Calculated properties

According to r2SCAN+rVV10, a substitutional phosphorus impurity at the selenium site (P_Se) (site 2 of 2) in Ge3Se2Te (No. 156) (1 in 8) has a substitution energy E_sub of 0.89 eV.